Calculated properties

crystal	symmetry	functional	result
C13H15ClO	P-1	r²SCAN+rVV10	electrons per atom (filled shells, Cl 3p) 5.1; band centre from the valence band top (filled shells, Cl 3p) -3.29 eV
BaYMn$_{2}$S$_{5}$	P4/mmm	hybrid DFT (HSE06)	computed band gap 0.0 eV
BaCeCl$_{5}$	C2/c	hybrid DFT (HSE06)	computed band gap 4.6 eV
NbPt$_{2}$Cu	I4/mmm	DFT (r2SCAN)	plasma frequency 3.12 eV; rms Fermi velocity 3.71 ×10⁵ m/s; resistivity times mean free path 21.1 ×10⁻¹⁶ Ω m²; lowest plasma frequency 3.01 eV; highest plasma frequency 3.34 eV; resistivity times mean free path along best axis 17.4 ×10⁻¹⁶ Ω m²
Ag$_{2}$AlSbSe$_{4}$	P1	r²SCAN+rVV10	volume 25 Å³/atom
In$_{4}$As$_{3}$Te	I-42m	r²SCAN+rVV10	elastic constant (C11) 57.6 GPa; elastic constant (C12) 39.7 GPa; elastic constant (C13) 40.8 GPa; elastic constant (C33) 60.3 GPa; elastic constant (C44) 9.2 GPa; elastic constant (C66) 9.9 GPa
CuGeO$_{3}$	C2/m	r²SCAN+rVV10	hole mass (along b) 2.6 m_e; hole mass (along a) 4.9 m_e; hole mass (normal to the ab plane) 49 m_e
CsBe$_{2}$GaCl$_{6}$	C2/c	r²SCAN+rVV10	nearest neighbours (Be–Cl) 1.90 Å; nearest neighbours (Ga–Cl) 2.94 Å; nearest neighbours (Cs–Cl) 3.58 Å